DFT results

| Compound | Symmetry | System | Functional | Result | expt. |
|---|---|---|---|---|---|
| Na₆CrO₄(O₂)₂ | Pmn2₁ | - | r2SCAN meta-GGA | mass density 2.76 g/cm³; energy above the lowest-energy combination of other phases 32 meV atom⁻¹; cohesive energy E_c 3.75 eV per atom | - |
| beta-gallium oxide | C2/m | spin polarisation off | r2SCAN meta-GGA | mass density 5.93 g/cm³; cohesive energy E_c 4.93 eV per atom | Ga2O3 (C2/m): cohesive energy = 4.94 eV per atom (heats of formation); Ga2O3 (β, C2/m): density = 5.88 g/cm³ (X-ray density) |
| Pd₂AgH | Cmcm | - | r2SCAN meta-GGA | mass density 10.76 g/cm³; energy above the lowest-energy combination of other phases 83 meV atom⁻¹; cohesive energy E_c 3.37 eV per atom; DOS at E_F 0.26 per eV per atom | - |
| WSi₂P₄ | P2₁/m | - | r2SCAN meta-GGA | mass density 4.50 g/cm³; energy above the lowest-energy combination of other phases 61 meV atom⁻¹; cohesive energy E_c 4.66 eV per atom; DOS at E_F 0.08 per eV per atom | - |
| Fe₅Ge₂B | I4/mcm | - | r2SCAN meta-GGA | mass density 7.99 g/cm³; energy above the lowest-energy combination of other phases 115 meV atom⁻¹; cohesive energy E_c 4.67 eV per atom; DOS at E_F 0.64 per eV per atom | - |
| Hf₇Rh₂B₁₁ | Cmcm | - | r2SCAN meta-GGA | mass density 11.79 g/cm³; energy above the lowest-energy combination of other phases 24 meV atom⁻¹; cohesive energy E_c 7.20 eV per atom; DOS at E_F 0.21 per eV per atom | - |
| Al12Si | Im-3 | - | r2SCAN meta-GGA | mass density 2.71 g/cm³; energy above the lowest-energy combination of other phases 128 meV atom⁻¹; cohesive energy E_c 3.55 eV per atom; DOS at E_F 0.41 per eV per atom | - |
| SrBeF4 | P21/c | - | r2SCAN meta-GGA | mass density 3.77 g/cm³; energy above the lowest-energy combination of other phases -55 meV atom⁻¹; cohesive energy E_c 5.42 eV per atom | - |
| AgSb₂O₆ | C2/c | - | r2SCAN meta-GGA | mass density 6.41 g/cm³; energy above the lowest-energy combination of other phases 22 meV atom⁻¹; cohesive energy E_c 3.96 eV per atom | - |
| Na₃CuGeSi₃ | Pmn2₁ | - | r2SCAN meta-GGA | mass density 2.83 g/cm³; cohesive energy E_c 3.20 eV per atom; DOS at E_F 0.037 per eV per atom | - |
| ThCo₃ | R3̄m | - | r2SCAN meta-GGA | mass density 9.98 g/cm³; cohesive energy E_c 5.10 eV per atom; DOS at E_F 0.632 per eV per atom | - |
| Pt₃Tl | P6₃/mmc | - | r2SCAN meta-GGA | mass density 19.42 g/cm³; energy above the lowest-energy combination of other phases 93 meV atom⁻¹; cohesive energy E_c 4.79 eV per atom; DOS at E_F 0.88 per eV per atom | - |
| InGeI₃ | R3̄ | - | r2SCAN+rVV10 | mass density 4.81 g/cm³; energy above the lowest-energy combination of other phases 162 meV atom⁻¹; cohesive energy E_c 2.54 eV per atom | - |
| CrTaO4 | P-421m | - | r2SCAN meta-GGA | mass density 7.57 g/cm³; energy above the lowest-energy combination of other phases -23 meV atom⁻¹; cohesive energy E_c 6.64 eV per atom | - |
| Os₃Ga₂As₅ | I4̄3m | - | r2SCAN meta-GGA | mass density 10.90 g/cm³; energy above the lowest-energy combination of other phases 149 meV atom⁻¹; cohesive energy E_c 4.60 eV per atom | - |
| Rh₄AgIn₅ | P4/m | - | r2SCAN+rVV10 | mass density 10.74 g/cm³; energy above the lowest-energy combination of other phases 49 meV atom⁻¹; cohesive energy E_c 4.38 eV per atom; DOS at E_F 0.41 per eV per atom | - |